Formula	Case	Method	Remark	Atoms-in-molecules (AIM) Bader charge of Pd [e]	net Bader charge of all ligands [e]	Pd atom outward displacement [Å]	Smallest bond length linking the palladium atom to the surface [Å]	Residual coordination number of the Pd atom to the surface
(110)-oriented α-PdCl₂	top Pd atom (originally bonded to 4 Cl) carrying 2 CO, surface unit cell of 1.55 nm²	r²SCAN+rVV10	a state may be metastable	0.78	0.18	1.40	2.35	2